Calculated properties

Compound	Case	Method	Remark	EB(Zn 2p3/2) (adsorbate-free surface E_vac = 0, calibrated to one experimental line) [eV]
bare wurtzite ZnO(10-10)	surface Zn atom (bonded to 2 O, and to Cl of the adsorbate; 0.1 Å above the adsorbate-free surface's top heavy atom) beside the adsorbed product of the step TiCl3* → TiCl2* + Cl* (earlier: TiCl4 dissociates at its bond to Cl), coverage 0.75 per nm²	r2SCAN ΔSCF on r2SCAN+rVV10 geometries	its lab check passed, but had no case like this; its calibration, in a metal, may not carry over; the product may have lower forms	1027.63